Within rev-vdW-DF2//r²SCAN+rVV10, the reaction [C6H4N3]* + RuO4 → [C6H4N3]O2RuO2* at a full inhibitor layer of benzotriazole (bound by benzotriazole + OH* → C6H4N3* + H2O; 2.1 per nm²), less one molecule per cell, on amorphous SiO2 with 4.1 OH per nm² (1.45 nm² cell) (remark: not checked against measurements; a higher saddle may lie on the way; an unconfirmed saddle; one patch of a glass that a learned potential made; the reference layer relaxed to a lower form; the slab has a lower form) is found to have a TS energy relative to separated reactants of 0.27 eV and an activation energy E$_{a}$ referenced to the adsorbed state of 0.65 eV. Within r2SCAN, the N_O defect in amorphous InGaZnO$_{4}$ with a low mass density of 5.53 g cm⁻³ (at an O site originally bonded to Ga at 1.83 Å, Zn at 1.98 Å, In at 2.16 Å, Zn at 2.49 Å, Fermi level at the conduction band minimum, against ½N2 and ½O2) (remark: a learned potential made the glass; not checked against measurements, and a related check on crystals missed; a single hole may be bound too weakly; one site in one model) is found to have an E$_{f}$ (q = 0) of 4.44 eV.